Computed values

CuAlSeTe (I212121); GGA-PBEsol; E_f -0.43 eV per atom
TaRuCoCu (F-43m); HSE (remark: doubtful: it includes the strain energy of another functional's geometry); E_f 0.03 eV per atom